* tetragonal Ca2SrZn2 (P4/mbm), Ga atom occupying a Zn lattice site (GaZn), 1 of 12 replaced: r²SCAN+D4 density of states within about 0.4 eV of the Fermi level 0.737 states/eV per atom
* K4RuN6O12 (R-3), neutral K vacancy (site 1 of 2), 46-atom cell: r²SCAN mean outward shift of the defect site's first shell of neighbours 0.083 Å, largest shift of a host atom 0.213 Å
* orthorhombic K3O4Pt2 (Cmcm): HSE density of states within about 0.4 eV of the Fermi level 0.248 states/eV per atom
* monoclinic CdMgTe2 (Cm): DFT-LDA hole mass (harmonic mean over directions) 0.265 m_e
* (110) tetragonal AgPdZn2 surface (P4/mmm), film 6.0 angstroms in thickness: vdW-DF2 (remark: doubtful: it includes the strain energy of another functional's geometry) surface energy 0.79 J/m²
* (110) orthorhombic AlOTi3 surface (Cmcm), film 5.8 angstroms in thickness: r²SCAN+D3(BJ) surface energy 2.53 J/m²
* monoclinic AlGaN4Sc2 (P2/m): rev-vdW-DF2 volume 10.2 Å³ per atom
* orthorhombic N4Ti3V (Cmmm): r²SCAN lattice constant a 5.934 Å, lattice constant b 8.398 Å, lattice constant c 2.972 Å
* cinnabar-type cadmium telluride, P atom occupying a Cd lattice site (PCd), 1 of 12 replaced: DFT-LDA (remark: doubtful: it includes the strain energy of another functional's geometry) substitution energy 1.99 eV
* Bi2PdSn3Sr3, slab model of the (10-10) surface, around 14 Å in thickness, indices relative to the ordered structure's axes, outermost Sr exchanged for Ca: r²SCAN work function 3.40 eV
* L12 AuCu3 (Pm-3m), (311) surface, 5.6 Å film: vdW-DF3-opt2 (remark: doubtful) density of states within about 0.2 eV of the Fermi level 0.397 states/eV per atom
* hexagonal AgAl3CuSc (P63/mmc): PET-OMAD-S (machine-learned potential) shear modulus (Hill average) 59.66 GPa, Young's modulus (Hill average) 149.2 GPa, highest zone-centre vibration of the computed cell 488.6 cm⁻¹, Poisson's ratio (Hill average) 0.251, longitudinal speed of sound in a polycrystal 6.009 km/s, transverse speed of sound in a polycrystal 3.466 km/s
* (11-20) hexagonal CuKSe surface (P63/mmc), film 4.1 angstroms in thickness: r²SCAN ionization energy 3.69 eV
* (10-10) hexagonal GaNiTa surface (P-62m), film 21.7 angstroms in thickness: r²SCAN surface energy 2.72 J/m²
* cubic magnesium germanide, Ru atom occupying a Mg lattice site (RuMg), 1 of 32 replaced: DFT-LDA (remark: doubtful: the moment doesn't fit the electron count, so bands are partly filled on this k-mesh) net spin moment of the cell 1 μB, largest spin moment on one atom 0.501 μB
* (100) orthorhombic GeSnTe2 surface (Fdd2), film 15.1 angstroms in thickness: DFT-LDA (remark: doubtful: it includes the strain energy of another functional's geometry) surface energy 0.46 J/m²